- wurtzite ZnS, initial structure: wurtzite: rev-vdW-DF2 (remark: doubtful: it includes the strain energy of another functional's geometry) relative energy E_rel vs. the P63mc (form 1) polymorph 3.20 meV atom⁻¹
- wurtzite SiC, initial structure: wurtzite: GGA-PBE (remark: doubtful: it includes the strain energy of another functional's geometry) relative energy E_rel vs. the P63mc (form 1) polymorph 3.48 meV atom⁻¹